Simulation summary

B1 Y1 (Cmcm, no. 63), neutral interstitial H, B-rich case, periodic cell with 36 atoms / LDA (remark: doubtful: it includes the strain energy of another functional's geometry) / formation energy E_f -1.02 eV
Au1 Sb3 Sn4 (Pmn2_1, no. 31), neutral missing Sn atom (site 2 of 3), 32-atom supercell, referenced to the pure elements / r²SCAN (remark: doubtful: it includes the strain energy of another functional's geometry) / formation energy E_f 0.94 eV
Bi3 O7 Ta1 (C222_1, no. 20), neutral missing Ta atom, 44-atom supercell, referenced to the pure elements / AM05 (remark: doubtful: it includes the strain energy of another functional's geometry) / formation energy E_f 13.20 eV
C6 Nb1 Ta5 (P-3m1, no. 164), neutral antisite Ta on the Nb sublattice, 48-atom supercell, referenced to the pure elements / BEEF-vdW (remark: doubtful: it includes the strain energy of another functional's geometry) / formation energy E_f -0.07 eV
As2 Cd1 Rb2 Sr1 (P-4m2, no. 115), neutral missing Rb atom, 24-atom supercell, referenced to the pure elements / HSE (remark: doubtful: it includes the strain energy of another functional's geometry) / formation energy E_f 2.21 eV
Hf2Zr2C3 (P-1), neutral Zr-on-Hf antisite, 28-atom cell, from the pure elements / MACE-MPA-0 (machine-learned potential) / formation energy E_f 0.21 eV
Cl4 Cs2 O2 U1 (C2/m, no. 12), neutral missing O atom, 36-atom supercell, referenced to the pure elements / GGA-PBEsol / formation energy E_f 4.59 eV
Pb5SnS2Te4 (Pm), neutral Pb-on-Te antisite (site 3 of 4), 24-atom cell, from the pure elements / r2SCAN+rVV10 / formation energy E_f 2.48 eV
KLaFe2O6 (P4/mmm), neutral K vacancy, 40-atom cell, from the pure elements / GGA-PBEsol / formation energy E_f 3.68 eV
Cd4 Te7 Zn3 (Imm2, no. 44), neutral missing Cd atom (site 3 of 4), 28-atom supercell, referenced to the pure elements / r²SCAN / formation energy E_f 2.82 eV
ScNiAlO4 (Imma), neutral O vacancy (4-fold site), 28-atom cell, from the pure elements / r2SCAN+rVV10 (remark: not the ground state) / formation energy E_f 6.55 eV
Ta1 W14 Zr1 (Cmmm, no. 65), neutral missing W atom (site 3 of 6), 32-atom supercell, referenced to the pure elements / r2SCAN+SOC (remark: doubtful: it includes the strain energy of another functional's geometry) / formation energy E_f 3.29 eV